Task: estimate the a search for hops corrected in HSE06 (with a learned potential, which alone relaxed some or all structures) result for Nd2Si2O7 [Fd-3m].
Answer: HSE06 migration barrier of interstitial H along the lowest-energy path 0.864 eV

Task: estimate the HSE06 (on a learned potential's structures, which DFT didn't relax again where its forces were small, with any size correction from that potential's own relaxations, and in HSE06's lattice) result for Ca2Ta2O7 [Fd-3m].
Answer: HSE06 migration barrier of interstitial H along the lowest-energy path 1.728 eV

Q: What does HSE06 (on a learned potential's structures, which DFT didn't relax again where its forces were small, with any size correction from that potential's own relaxations, and in HSE06's lattice) give for calcium chromium oxide (CaCrO4) [I41/amd, tetragonal]?
A: The HSE06 migration barrier of interstitial H along the lowest-energy path is 0.202 eV.

Q: What does a search for hops corrected in HSE06 (with a learned potential, which alone relaxed some or all structures) give for chromium titanium oxide (CrTiO4) [Cmmm, orthorhombic]?
A: The HSE06 migration barrier of interstitial H along the lowest-energy path is 0.693 eV.

Q: What does a search for hops corrected in HSE06 (with a learned potential, which alone relaxed some or all structures) give for Sm2Si2O7 [P21/c]?
A: The HSE06 migration barrier of interstitial H along the lowest-energy path is 1.138 eV.

Task: estimate the a search for hops corrected in HSE06 (with a learned potential, which alone relaxed some or all structures) result for m-LaNbO4.
Answer: HSE06 migration barrier of interstitial H along the lowest-energy path 0.532 eV

Q: What does HSE06 (on a learned potential's structures, which DFT didn't relax again where its forces were small, with any size correction from that potential's own relaxations, and in HSE06's lattice) give for LiMnVO4 [Cmcm]?
A: The HSE06 migration barrier of interstitial H along the lowest-energy path is 0.634 eV.

Task: estimate the a search for hops corrected in HSE06 (with a learned potential, which alone relaxed some or all structures) result for SrGa4O7 [C2/c].
Answer: HSE06 migration barrier of interstitial H along the lowest-energy path 0.775 eV